Formula, Space group, Case, Theory, Remark, Result, observed
YSc2InN4, I-4m2, -1% uniaxial strain along [001], GGA-PBEsol, doubtful, mean electronic relative permittivity 10.51; long-wavelength refractive index (mean over directions) 3.242, -
rock-salt MgS, No. 225, at 2.5 GPa, PBEsol+D3(BJ)-ATM, -, mean electronic relative permittivity 5.548; long-wavelength refractive index (mean over directions) 2.355; birefringence (extraordinary less ordinary index) 0.000, "MgS (halite type, Fm-3m) at ambient pressure: refractive index 2.272 (at 589 nm); MgS (rock salt, Fm-3m) at ambient pressure: electronic permittivity 5.1"